Computed values

* indium oxide In2O3 (#148), shear strain of +2.25% between the [11-20] and [1-100] directions: r2SCAN strain energy 1.675 meV atom⁻¹, σ_shear 1.773 GPa
* scandium aluminum oxide ScAlO3 (#11), biaxially strained by -1.5% in the (100) plane: r2SCAN strain energy 4.351 meV atom⁻¹, mean in-plane normal stress in the tension-positive convention -3.960 GPa
* strontium calcium oxide Sr2CaO3 (#164), (0001) biaxial strain, ε∥ = +1%, ε⊥ = 0: r2SCAN strain energy 2.056 meV atom⁻¹, mean in-plane normal stress in the tension-positive convention 2.294 GPa
* sphalerite ZnSe, ε_[110] = +3%, uniaxial: r2SCAN strain energy 4.793 meV atom⁻¹, tension-positive uniaxial stress 2.294 GPa
* ordered HgSe0.75S0.25 (#38), ε_[010] = -3%, uniaxial: PBEsol strain energy 3.038 meV atom⁻¹, tension-positive uniaxial stress -1.062 GPa
* BeZn3S2Se2 (#35), biaxially strained by +0.5% in the (001) plane: PBEsol strain energy 0.298 meV atom⁻¹, mean in-plane normal stress in the tension-positive convention 0.492 GPa
* Mg3Ga2O6 (R3m), -1.6% biaxial strain in the (0001) plane: r2SCAN strain energy 5.877 meV atom⁻¹, mean in-plane normal stress in the tension-positive convention -5.491 GPa
* CsRbNaAlH6 (#216), biaxially strained by -0.5% in the (001) plane: PET-MAD-S 1.6 (machine-learned potential) strain energy 0.090 meV atom⁻¹, mean in-plane normal stress in the tension-positive convention -0.206 GPa
* hexagonal CdS, biaxially strained by +1.5% in the (0001) plane: PBEsol+D3 strain energy 3.194 meV atom⁻¹, mean in-plane normal stress in the tension-positive convention 1.347 GPa
* iron hafnium silicide Fe4HfSi3 (#123), biaxially strained by -3% in the (001) plane: optB88-vdW strain energy 26.58 meV atom⁻¹, mean in-plane normal stress in the tension-positive convention -11.50 GPa
* ordered W0.25Mo0.75Se2 (#187), ε_[11-20] = -1.5%, uniaxial: GFN1-xTB (tight binding) (remark: doubtful: it relaxed to a cell whose proportions differ from the given one's by over 8%) strain energy 1.934 meV atom⁻¹, tension-positive uniaxial stress -2.122 GPa
* scandium indium nitride Sc2InN3 (#164), biaxially strained by -1.2% in the (0001) plane: PBEsol strain energy 5.146 meV atom⁻¹, mean in-plane normal stress in the tension-positive convention -5.793 GPa